First-principles data

ωB97M-V//ωB97X-D3(BJ) run on gas-phase dissociative ionization e⁻ + YHEt2 → YHEt + C2H5⁺ + 2 e⁻ (remark: not checked against measurements) finished: 0 K thermochemical limit for the reaction = 10.90 eV
RPBE ΔSCF on r2SCAN+rVV10 geometries run on bare Ir(111) slab, Si atom (in C4H10NSi; bonded to N, and to 3 Ir of the surface) of reacted SiH3(NEt2) (split into C4H10NSi (on Ir) and 3 × H (on Ir)), coverage 0.98 per nm² (remark: not checked against measurements; other products may be lower) finished: core-level Si 2p3/2 binding-energy shift (relative to Si bonded to 3 H and N in gaseous SiH3(NEt2), after adding the adsorbate-free surface's work function) = -1.36 eV
ωB97M-V//ωB97X-D3(BJ) run on gaseous ReS, name: rhenium monosulfide (remark: not checked against measurements; includes a large, rough spin-orbit shift; a ground state's spin is unsure) finished: vertical electron affinity = 2.28 eV, adiabatic electron affinity EA_ad = 2.29 eV
transition-state theory on HSE06-D3(BJ)//r2SCAN+rVV10 run on H-precovered GaN(0001), reaction site excepted, reaction GaCl(g) + NH2* → NH(GaHCl)* (insertion in a surface bond) at a surface Ga atom, H on three top atoms in four, a neighbouring Ga bears H, 1.05 nm² cell (remark: not checked against measurements; the surface rearranged as it relaxed) finished: log rate (base 10, s⁻¹ per free site) with the gas at 1 Torr as the initial state, at 900 °C = -1.0, log rate (base 10, s⁻¹ per free site) with the gas at 1 Torr as the initial state, at 1100 °C = -0.4, log₁₀ of the first-order rate constant for reaction from the adsorbed state, in s⁻¹, at 700 °C = -2.0, log₁₀ of the first-order rate constant for reaction from the adsorbed state, in s⁻¹, at 900 °C = 0.6, log₁₀ of the first-order rate constant for reaction from the adsorbed state, in s⁻¹, at 1100 °C = 2.5